First-principles data

## zinc zirconate(11-20) [R3c, #161], d_slab = 7.9 Å
MACE-MPA-0+D3(BJ) (machine-learned potential) results
surface energy: 1.32 J/m²

## silver bifluoride [R-3m, #166]
LDA results
remark: doubtful: it includes the strain energy of another functional's geometry
energy of formation: -1.39 eV per atom